Simulation summary

Si(100)-(2×1):H with one H on each dimer atom, etch step (*Ge)2(*SiH)SiF + HF(g) → (*Ge)2SiF2 + *SiH2 (HF breaking the Si-Si dimer bond; Ge in place of two of the site's Si neighbours), simulation cell with a 1.18 nm² cross-section parallel to the surface / transition-state theory on HSE06-D3(BJ)//r2SCAN+rVV10 (remark: r2SCAN+rVV10 missed its lab check on barriers) / log10 of the reaction rate per free site (s⁻¹) from the gas at 1 Torr and 25 °C -17.1 / log10 of the reaction rate per free site (s⁻¹) from the gas at 1 Torr and 250 °C -8.4 / log10 of the reaction rate per free site (s⁻¹) from the gas at 1 Torr and 600 °C -3.7 / log10 k (k in s⁻¹) at 25 °C, starting from the adsorbed state -12.4 / log10 k (k in s⁻¹) at 250 °C, starting from the adsorbed state -1.7 / log10 k (k in s⁻¹) at 600 °C, starting from the adsorbed state 3.9
am-SiO2 with 4.1 F per nm² of surface, ligand transfer F* + SiCl4 → Cl* + SiFCl3, which hands Cl to a top Si atom (originally bonded to 3 O and 1 F), simulation cell with a 1.45 nm² cross-section parallel to the surface / transition-state theory on r2SCAN+rVV10 (remark: this method missed its lab check on barriers; one patch of a glass that a learned potential made) / log10 of the reaction rate per free site (s⁻¹) from the gas at 1 Torr and 150 °C -18.8 / log10 of the reaction rate per free site (s⁻¹) from the gas at 1 Torr and 250 °C -15.0 / log10 of the reaction rate per free site (s⁻¹) from the gas at 1 Torr and 350 °C -12.4 / log10 k (k in s⁻¹) at 150 °C, starting from the adsorbed state -13.4 / log10 k (k in s⁻¹) at 250 °C, starting from the adsorbed state -8.6 / log10 k (k in s⁻¹) at 350 °C, starting from the adsorbed state -5.3